Calculated properties

According to DFT-HSE06, orthorhombic CsPdTlSb2 [No. 63] has a computed least direct gap of 0.81 eV.
At the r2SCAN+rVV10 level, tetragonal KTlCl4 [No. 88] shows a density of 3.62 g/cm³, an energy above competing phases of -4 meV/atom and a cohesive energy of 2.84 eV/atom.
At the r2SCAN+rVV10 level, low kalsilite (KAlSiO4) shows a density of 2.65 g/cm³, an energy above competing phases of -51 meV/atom and a cohesive energy of 6.04 eV/atom. Experimentally, KAlSiO4 (P63) has a density of 2.61 g/cm³ (kalsilite).
At the DFT-r2SCAN level, rhombohedral MgH2 [No. 146] shows a largest coupling of a longitudinal thickness vibration of 0.5 %, a largest longitudinal piezoelectric strain coefficient of 3.1 pC/N, a largest longitudinal piezoelectric stress coefficient of 0.16 C/m², a largest transverse coefficient e31,f of a clamped film of 0.18 C/m², a largest longitudinal piezoelectric voltage coefficient of 44.4 mV m/N and a largest harvesting figure e31,f²/ε of 0.5 GPa.